Calculated properties

formula  space group  theory  remark  result
Pd6GaBi  P4/mmm, tetragonal  r²SCAN  -  incompressibility 159 GPa
EuAuGe  Imm2  r²SCAN  metallic, and in good metals electrons carry most of the heat  electronic thermal conductivity at room temperature from the Wiedemann–Franz law (PBEsol) 18 W m⁻¹ K⁻¹; bulk-to-shear modulus ratio 1.82; v_l 3.44 km s⁻¹; transverse sound velocity 1.94 km s⁻¹; v_m 2.16 km s⁻¹; Debye temperature (Θ_D) 228 K; theoretical minimum κ_L 0.51 W m⁻¹ K⁻¹
Ta2Pd4Pt  C2/m, monoclinic  r²SCAN  -  CIELAB lightness L* 76; a* (CIELAB colour) 2; CIELAB b* (+ yellow, − blue) -3; CIE 1976 a,b chroma 4
Rh2AgB  R3m, rhombohedral  r²SCAN  -  ε_1 at 633 nm -6.5; imaginary part of the relative permittivity at 633 nm 14
KTl2I3  Immm  r²SCAN+rVV10  -  effective hole mass parallel to b 0.37 m₀; hole effective mass along [100] 1.1 m₀; hole effective mass along c 1.2 m₀
AgInZrSe3  P21/m, monoclinic  r²SCAN+rVV10  -  elastic constant C11 43.1 GPa; elastic constant C12 25.5 GPa; elastic constant C13 32.6 GPa; elastic constant C22 80.9 GPa; elastic constant C23 27.0 GPa; elastic constant C33 64.1 GPa
LaGaTe2  R-3m  r²SCAN+rVV10  -  La 5d orbital occupancy per atom 1.9; La 4f orbital occupancy per atom 0.2; occupied La 4f band center relative to the valence band maximum -1.92 eV; Ga 4s orbital occupancy per atom 1.9; occupied Ga 4s band center relative to the valence band maximum -4.27 eV; Ga 4p orbital occupancy per atom 1.2
LiMnPu2O8  Cmmm, orthorhombic  r²SCAN+U  -  energy separation between the spin-up and spin-down valence band maxima 0.42 eV; spin splitting between the conduction band edges 1.38 eV
SrRhBi  P21/m  r²SCAN+rVV10  -  Fermi-level DOS projected onto Sr 4d orbitals (per eV per Sr atom) 0.19; Fermi-level DOS projected onto Rh 4d orbitals (per eV per Rh atom) 0.59; Fermi-level DOS projected onto Bi 6s orbitals (per eV per Bi atom) 0.003; Fermi-level DOS projected onto Bi 6p orbitals (per eV per Bi atom) 0.41
YMgCuAu  F-43m, cubic  r²SCAN  -  CIELAB lightness L* 79; a* (CIELAB colour) 7; CIELAB b* (+ yellow, − blue) 32; CIE 1976 a,b chroma 33
AuAs3Te4  I4/mmm  r²SCAN+rVV10  metallic, and in good metals electrons carry most of the heat  bulk-to-shear modulus ratio 2.69; v_l 3.77 km s⁻¹; transverse sound velocity 1.88 km s⁻¹; v_m 2.11 km s⁻¹; Debye temperature (Θ_D) 216 K; theoretical minimum κ_L 0.49 W m⁻¹ K⁻¹
MnTh3N6  Cmc21, orthorhombic  r²SCAN  -  Mn local moment 0.90 μB
KBi(SO4)2  R32, rhombohedral  r²SCAN  -  basal-plane hole effective mass 6.8 m₀; hole effective mass along c 5.0 m₀
Y3NiRh2  P4/mmm  r²SCAN  -  spectral position of the reflectivity minimum 500 nm; reflectance R(λ_dip) 36 %
gadolinium dioxymonocyanamide  P63/mmc, hexagonal  r²SCAN shifted to the HSE06 gap  -  n(0) 1.99; electronic dielectric constant 3.97; n(589 nm) 2.03; static electronic birefringence 0.312; birefringence at 589 nm 0.342; Abbe number V_d 35
YAgMgF6  P42nm, tetragonal  r²SCAN  -  d_NN(Mg–F) 1.98 Å; d_NN(Y–F) 2.17 Å; d_NN(Ag–F) 2.36 Å
Mg3RhPd2In3  P-62m  r²SCAN  -  interband part of Im ε(ω) at a photon energy of 3 eV 9.8; interband part of Im ε(ω) at a photon energy of 5 eV 5.1
NaHg2AlF8  C2/m, monoclinic  r²SCAN  -  Hg 5d orbital occupancy per atom 9.9; occupied Hg 5d band center relative to the valence band maximum -3.63 eV; Al 3p orbital occupancy per atom 0.5; occupied Al 3p band center relative to the valence band maximum -3.67 eV; F 2p orbital occupancy per atom 5.7; occupied F 2p band center relative to the valence band maximum -2.46 eV
MnCr2AsO8  Cmmm, orthorhombic  r²SCAN+U  -  Fermi-level DOS projected onto Mn 3d orbitals (per eV per Mn atom) 0.049; Fermi-level DOS projected onto Cr 3d orbitals (per eV per Cr atom) 0.49; Fermi-level DOS projected onto As 4s orbitals (per eV per As atom) 0.001; Fermi-level DOS projected onto As 4p orbitals (per eV per As atom) 0.005; Fermi-level DOS projected onto O 2p orbitals (per eV per O atom) 0.14
K4LiPa3Te8  R-3m, rhombohedral  r²SCAN+rVV10  -  average volume per atom 35.4 Å^3/atom
MoFe2Ni  P4/mmm, tetragonal  r²SCAN  -  (ρλ)_max (worst transport axis) 10.9 ×10⁻¹⁶ Ω m²; degree of transport spin polarisation -45 %
BaSi2P2  P42mc, tetragonal  r²SCAN  -  electron effective mass for density of states calculations 1.5 m₀; conduction band effective density of states N_c at room temperature 4.6e+19 cm⁻³; energy separation to the next conduction band 0.17 eV; hole mass 0.35 m₀; hole DOS effective mass 0.33 m₀; effective DOS N_v (T = 300 K) 4.8e+18 cm⁻³
La3CuGe3  Imm2, orthorhombic  r²SCAN  -  Ge 4s orbital occupancy per atom 1.4; occupied Ge 4s band center relative to the Fermi level -8.42 eV; Ge 4p orbital occupancy per atom 2.9; occupied Ge 4p band center relative to the Fermi level -2.34 eV
Ag5AuTe3  C2/c  r²SCAN  -  density of states at the Fermi energy including spin-orbit interaction 0.04 per eV per atom
NbCo4Ir  F-43m, cubic  r²SCAN  -  spontaneous magnetization 1.18 T; spin polarization at the Fermi level -55 %
Hf4ZrGa  C2/m, monoclinic  r²SCAN  -  spectral width of the indefinite-permittivity range 0.00 eV; mean imaginary part of the interband dielectric function from 800 to 2500 nm 50
Y2ScIn3Te6  C2/m  r²SCAN+rVV10  -  free-carrier plasma frequency 0.56 eV; root-mean-square Fermi velocity 2.90 ×10⁵ m/s; ρ_0λ product 626 ×10⁻¹⁶ Ω m²; lowest plasma frequency ω_p 0.53 eV; maximum plasma energy ħω_p 0.58 eV; best-axis ρλ 501 ×10⁻¹⁶ Ω m²
Ba3Zn2Sn2  C2/m  r²SCAN  -  formation energy per atom -0.54 eV/atom
Ca5Ge2N6  C2/c, monoclinic  r²SCAN  -  mean Bader charge on calcium atoms 1.48 e; mean Bader charge on germanium atoms 1.83 e; mean Bader charge on nitrogen atoms -1.84 e
PdPtZn  Cmcm, orthorhombic  r²SCAN  -  CIELAB lightness L* 81; a* (CIELAB colour) 0.00; CIELAB b* (+ yellow, − blue) 4; CIE 1976 a,b chroma 4
Y2Au2Ga3  C2/m, monoclinic  r²SCAN  -  Fermi-level DOS projected onto Y 4d orbitals (per eV per Y atom) 0.47; Fermi-level DOS projected onto Au 5d orbitals (per eV per Au atom) 0.077; Fermi-level DOS projected onto Ga 4s orbitals (per eV per Ga atom) 0.028; Fermi-level DOS projected onto Ga 4p orbitals (per eV per Ga atom) 0.24
Ti2FeCoSb2  P-4m2, tetragonal  r²SCAN  -  average QTAIM atomic volume of Ti 11.2 Å3; average QTAIM atomic volume of Fe 15.3 Å3; average QTAIM atomic volume of Co 15.7 Å3; average QTAIM atomic volume of Sb 25.1 Å3